DFT results

- orthorhombic Ta₆Mo₂W₃Co (Immm): PBEsol longitudinal speed of sound in a polycrystal 4.909 km/s, transverse speed of sound in a polycrystal 2.540 km/s, elastic Debye temperature 335.6 K
- RuSnPb (Ima2): HSE06 longitudinal speed of sound in a polycrystal 4.121 km/s, transverse speed of sound in a polycrystal 2.239 km/s, elastic Debye temperature 272.7 K
- rhombohedral Ta₅Nb (R3̄m): HISS longitudinal speed of sound in a polycrystal 4.505 km/s, transverse speed of sound in a polycrystal 2.160 km/s, elastic Debye temperature 273.7 K
- cubic Ba₃ScO (Pm3̄m): MACE-MPA-0 (machine-learned potential) longitudinal speed of sound in a polycrystal 3.030 km/s, transverse speed of sound in a polycrystal 1.714 km/s, elastic Debye temperature 172.9 K